Calculated properties

According to PBE0-D3(BJ) on r2SCAN+rVV10 geometries, the reaction Zn-O + HBr → Zn-Br + H-O of one molecule with one Zn-O bond in InGaZnO4 with an amorphous structure (lowest found in a search over such bonds) (remark: the same calculation in r2SCAN+rVV10 missed its lab check on reaction energies; a learned potential made the glass; the search is unsure in glasses with a metal; the attacked bond doesn't fully break) has a product-state energy with the free molecule plus empty glass as the zero of energy (negative = more stable) of -1.07 eV.
At the HSE06 hybrid DFT level, substitutional N on an O site near the amorphous HfO2/amorphous InGaZn4O7 interface (2.8 Å into the amorphous HfO2 from interface 2, at a site bonded to 3 Hf + 1 Zn) (remark: one site in one model) shows a total spin magnetic moment (q = +5) of 0.00 μB, a shortest bond length of the N atom, to O, charge state +5 of 1.195 Å and an IAO atomic charge of N for the defect in charge state +5 of 0.33 e.
According to RPBE//rev-vdW-DF2, the elementary step Al(CH3CH(CH2)CH3)3* → Al(CH3CH(CH2)CH3)2* + CH3CH(CH2)CH3* on a N(CH3)2-precovered (3.4 nm⁻²) Al/Sc-terminated Al3Sc(111) slab (2.03 nm² cell) (remark: the layer rearranges into a higher form than its reference, and a lower one may exist; the barrier may be far too high, as the top wasn't joined to the reactant; getting through the layer probably has a higher barrier; no saddle, as the path falls straight to the products) has a highest energy on the proposed pathway, relative to the vapour-phase reactant of 3.47 eV.
At the harmonic transition-state theory on rev-vdW-DF2 level, the reaction IrCp(CO)* → Ir(CO)* + (Cp)* on Ir(211) (remark: this method missed its lab check on barriers; the barrier may be far too high, as the top wasn't joined to the reactant; no saddle, as the path falls straight to the products) shows a log10 kb (s⁻¹ per site, unit coverages) at 300 °C of 5.8.
According to transition-state theory on rev-vdW-DF2 on r2SCAN+rVV10 geometries, one N atom on free-standing monolayer H-phase MoS2 with the closest cross-face pair of S vacancies (remark: not checked against measurements; bonds of the sheet break open; only between two bound sites, not for getting free; leaving the opening costs more; rough, by a factor of ten or more; no tunnelling) has a log_10[k(25 °C)/s⁻¹] for crossing the sheet-penetration barrier from the site where it lands of 8.1 and a log_10[k(400 °C)/s⁻¹] for crossing the sheet-penetration barrier from the site where it lands of 10.9.
According to r2SCAN+rVV10, wurtzite-type Al0.67Sc0.33N with magnesium substituted on 2.08% and silicon on 2.08% of the cation sites (stress-free, one quasi-random Al30Sc16SiMgN48 cell) has a static dielectric tensor component ε11 = ε22 at constant strain (3 ∥ c) of 9.42 and a static relative permittivity εr along c at constant strain of 12.93.
According to HSE06 hybrid DFT, C on O's site next to Si on Ga's site in beta-Ga2O3 (C2/m) (charge 0, spin 1/2, on the Ga site with 4 O at a mean 1.84 Å and the O site with 3 Ga at a mean 1.87 Å, about C1 symmetry, nucleus: Si with 3 O at 1.67 to 1.68 Å and 1 C at 1.77 Å, part of the defect, 1.77 Å from the atom with the most spin) has a Voronoi spin population of the atom of 0.029 electrons, a site-projected net spin of s character (PAW sphere) of -0.005 electrons, a p-projected spin magnetization within the atom's PAW sphere of -0.001 electrons and a d-projected spin magnetization within the atom's PAW sphere of 0.013 electrons.
According to r2SCAN meta-GGA, a Ga atom (neighbours O at 1.84, 1.90, 1.96 and 1.96 Å; H at 1.70 Å; nearest metal Ga at 3.20 Å; 1.7 Å from the defect) at interstitial H (charge -1; as H on metal; nearest metals Ga at 1.7 Å, Ga at 1.8 Å, Ga at 2.7 Å, Ga at 2.9 Å and Zn at 3.2 Å) in amorphous In-Ga-Zn oxide (In:Ga:Zn = 1:4:1) (remark: not checked against measurements; a learned potential made the glass; usually not the lowest form at this charge; without the cell's charged background, about 0.2 eV higher per unit of positive charge; with the core hole its sign may differ) has a ΔEB(Ga 1s, initial state) with respect to the pristine-film Ga average of -0.36 eV and an initial-state contribution to the Ga 1s binding energy shift, referenced to the same atom with no defect present of -0.36 eV.
According to r2SCAN meta-GGA, an O atom (bonded to 2 Ga and 1 Zn; 3.10 Å from the defect) at an O vacancy with one H 3.0 Å away (charge -1; as H on metal; the missing O was bonded to 2 Ga and 1 Zn; the metals nearest to the vacant site are Zn at 1.8 Å, In at 2.0 Å, In at 2.5 Å, Ga at 3.3 Å and Ga at 3.5 Å) in amorphous multicomponent oxide with In, Ga and Zn cations in a mole ratio of 2:3:1 (remark: not checked against measurements; a learned potential made the glass; metals trap two of the electrons, and in HSE06 such forms are almost never as stable as charge +1; includes a lasting rearrangement of the glass; without the cell's charged background, about 0.2 eV higher per unit of positive charge; with the core hole its sign may differ) has a ΔEB(O 1s, initial state) with respect to the pristine-film O average of 0.05 eV and an initial-state contribution to the O 1s binding energy shift, referenced to the same atom with no defect present of 0.22 eV.
According to DFT-LDA, monoclinic (P21/c) HfO2 with Y on 12.5% of the cation sites and compensating vacancies on 3.12% of the O sites (clamped to the polar phase's (001) plane at +2% biaxial strain, in its own lowest orientation, one quasi-random Hf28Y4O62 cell) (remark: not checked against measurements) has a mean static relative permittivity at constant strain of 17.1, a static permittivity normal to the film at fixed strain, with its long axis in the film's plane and its twofold axis in the film's plane of 19.2, an average high-frequency dielectric constant ε∞ of 4.82, a smallest principal component of the clamped static dielectric tensor of 15.0, an intermediate principal value of the clamped static dielectric tensor of 17.3 and a maximum principal value of the clamped static dielectric tensor (constant strain) of 19.2.
At the r2SCAN meta-GGA level, a Zn atom (bonded to 5 O; 3.23 Å from the defect) at interstitial H (charge -1; as a hydroxyl; nearest metals Ga at 2.5 Å, Ga at 2.5 Å, Ga at 2.5 Å, Zn at 2.6 Å and Ga at 3.2 Å) in amorphous Ga-Zn oxide (Ga:Zn = 5:1) (remark: not checked against measurements; a learned potential made the glass; metals trap two of the electrons; without the cell's charged background, about 0.2 eV higher per unit of positive charge; with the core hole its sign may differ) shows a ΔEB(Zn 1s, initial state) with respect to the pristine-film Zn average of -0.01 eV and an initial-state contribution to the Zn 1s binding energy shift, referenced to the same atom with no defect present of 0.00 eV.
At the HSE06 on r2SCAN geometries level, an In atom (bonded to 6 O; 3.68 Å from the defect) at an O vacancy (charge 0; the missing O was bonded to 4 In; nearest metals In at 2.0 Å, In at 2.0 Å, In at 2.5 Å, In at 2.6 Å and In at 3.3 Å) in amorphous In-Zn oxide (In:Zn = 2:1) (remark: such values missed their lab check, which had only other elements; a learned potential made the glass; it may ionize in a larger cell; includes a lasting rearrangement of the glass) shows a ¹¹⁵In quadrupolar coupling constant C_Q of -203 MHz.
At the r2SCAN on HSE06 geometries level, Sr on Zr's site in monoclinic ZrO2 (P21/c) (charge -1, spin 1/2, about C1 symmetry, nucleus: Sr with 7 O at 2.29 to 2.49 Å, part of the defect, 2.38 Å from the atom with the most spin) (remark: this charge is never the stable one) shows a Voronoi spin population of the atom of 0.017 electrons.
According to r2SCAN+rVV10, the band of the Si-O stretch of OH bonded to Si (mixed with the motion of the slab's own bonds; bend of OH bonded to Si; the lower in wavenumber of 2 such; one mode per cell) at the reacting site before the step Zn-O-H* + Hf(NMe2)4 → Zn-O-Hf(NMe2)3* + HNMe2 (earlier: ZnMe2 binds at O-H and loses Me as CH4, then H2O replaces the grafted group's Me with OH, releasing CH4) on α-cristobalite SiO2(101) surface with 4.9 single silanol groups per nm² (1.6 nm² cell) has a ⟨d⟩ of the stretching bonds of 1.628 Å, a Cartesian interatomic force constant along the bond of 26.6 eV/Å² and a weight of the assigned motion in the band of 66 %.
At the r2SCAN + Landauer transport level, the Co-decorated Σ13 [001](510) symmetrical tilt boundary in fcc copper (substituting for Cu, 1.02 solute atoms per nm²) (remark: this method missed its lab check on pure metals' clean boundaries; the functionals differ widely on the added resistance; what a magnetic solute adds depends strongly on the functional; may not be converged) shows an added area-specific resistance vs. the undoped boundary of 0.006 fΩ m², a Sharvin-corrected specific resistance of 0.118 fΩ m², an average reflection probability R of 11.8 % and a Landauer conductance divided by cross-sectional area of 0.9962 ×10¹⁵ S/m².
At the ωB97M-V/SMD//B3LYP-D4 level, INT2, aqueous Si–N bond cleavage of silicon nitride cluster Si(NHSiH3)(NH2)2–NHSiH3 by H3PO4 with H3O⁺ (3 further explicit waters, etchant at 1 mol/L, its parts already together, associative path; at this point: adduct) shows a WBI(Si–N_leaving) of 0.57, an IAO charge on the central Si atom of 1.75 e, an IAO atomic charge on the departing N atom of -0.97 e and a WBI(Si–O, new bond) of 0.69.
At the ωB97M-V/SMD//B3LYP-D4 level, H3PO4-assisted hydrolysis of the Si–O bond in SiF3-OHf(OH)3 (hafnium silicate cluster model) in aqueous solution (3 further explicit waters, etchant at 1 mol/L, associative path) (remark: this method missed its lab check; in ωB97M-V/SMD it lies below a neighboring minimum, so is no barrier from that side; includes the metal's uptake of water; the metal may hold too few waters; forms with a further bridge, which can be much lower, were left out) shows a Gibbs free energy of the second transition state (H transfer) relative to the separated reactants at 25 °C of -41.2 kJ/mol and a free energy of the H-transfer transition state TS4 relative to the isolated reactants at 25 °C of -36.0 kJ/mol.
At the r2SCAN with semicore states level, an O atom (bonded to 2 In and 2 Zn at 1.97 to 2.30 Å) in amorphous multicomponent oxide with In, Ga and Zn cations in a mole ratio of 2:1:2 (defect-free, quenched sample 5) (remark: such values missed their lab check; a learned potential made the glass) shows a ¹⁷O NMR quadrupolar coupling parameter C_Q of -1.52 MHz.
At the r2SCAN meta-GGA level, an O atom (bonded to 2 Ga and 1 Zn; 3.56 Å from the defect) at an O vacancy holding one H (charge +1; as H on metal; the missing O was bonded to 1 In and 2 Ga; nearest metals Ga at 1.8 Å, Ga at 2.2 Å, In at 3.3 Å, In at 3.4 Å and Ga at 3.5 Å) in amorphous multicomponent oxide with In, Ga and Zn cations in a mole ratio of 1:2:1 (remark: not checked against measurements; a learned potential made the glass; without the cell's charged background, about 0.2 eV higher per unit of positive charge; with the core hole its sign may differ) shows a ΔEB(O 1s, initial state) with respect to the pristine-film O average of 0.21 eV and an initial-state contribution to the O 1s binding energy shift, referenced to the same atom with no defect present of -0.12 eV.
At the harmonic transition-state theory on rev-vdW-DF2 level, the elementary step HCHO* → HCO* + H* on F-covered Rh(111) with 11.9 preadsorbed F atoms per nm² (1.01 nm² cell) (remark: this method missed its lab check on clean surfaces' barriers; the barrier may be too high, as the path starts above the reactants' lowest state; any barrier to entering the layer is left out; only an estimate, as no saddle converged) shows a log₁₀ of the reaction probability per gas-surface collision at 300 °C, without blocking by the layer of -4.6.
According to HISS, oxygen interstitial close to the amorphous Al2O3/amorphous InGa3Zn2O8 interface (3.6 Å into the amorphous Al2O3 from interface 1, bonded to 1 Al + 1 O at charge +1, bonded to 4 Al at charge -2) (remark: one site in one model; a metastable level in HSE06; the same calculation in HSE06 missed its lab check) has an Et − Ev (0/-1), a-InGa3Zn2O8 of 2.86 eV and an Et − Ev (-1/-2), a-InGa3Zn2O8 of 2.60 eV.
At the r2SCAN on HSE06 geometries level, Ag on Al's site in wurtzite AlN (P63mc) (charge -1, spin 1/2, about C3v symmetry, nucleus: N with 3 Al at 1.81 to 1.84 Å and 1 Ag at 2.18 Å, 3.49 Å from the atom with the most spin, mean of 3 alike) shows an e²Qq/h (¹⁴N) of 1.03 MHz and a Voronoi spin population of the atom of 0.070 electrons.
At the HSE06 ΔSCF on r2SCAN+rVV10 geometries level, an S atom (in SH; bonded to H, and to Si of the surface) of reacted atomic S (turned into SH (with H from the slab, on Si)) on H–Si(111) (one Si–H bond per top-layer atom) (coverage 0.87 per nm²) (remark: its lab check passed, but had no case like this; other products may be lower) shows a binding energy Eb of the sulfur 2p3/2 level with respect to the vacuum level of the surface without adsorbates (calibrated to one measured line) of 167.22 eV.
At the rev-vdW-DF2 level, the reaction NiCl2* + Si* → NiCl* + SiCl* on Si-terminated NiSi2(111) precovered with 15.6 Si per nm² (1.15 nm² cell) (remark: this method missed its lab check on clean surfaces' barriers; an adsorbed state may be short-lived; the surface itself rearranges; a lower path, on which other bonds change too, may exist; the path may rise further; only an estimate, as no saddle converged) shows a transition-state energy relative to the separately adsorbed products of 0.97 eV.